Computed values

| Formula | System | Theory | Remark | O K-edge XANES onset energy at σ = 0.25 Mb [eV] | Centroid energy of the O K-edge absorption spectrum between 528 and 548 eV [eV] | O K-edge XANES peak energy (peak 1 of 3) [eV] | Energy of the 2nd of 3 peaks in the O K-edge XANES [eV] | hν at O K-edge XAS peak 3 of 3 [eV] |
|---|---|---|---|---|---|---|---|---|
| low-density amorphous InGaZnO<sub>4</sub> (5.53 g/cm³) | O atom (neighbours Zn at 1.90 Å (which has 4 O), Ga at 1.95 Å (5 O), Zn at 1.98 Å (4 O), In at 2.32 Å (6 O)), defect-free, quenched sample 1, 1 eV broadening, energy scale calibrated to ZnO's measured peak | r2SCAN with a full core hole | such values missed their lab check; a learned potential made the glass | 532.48 | 538.70 | 534.5 | 538.9 | 545.8 |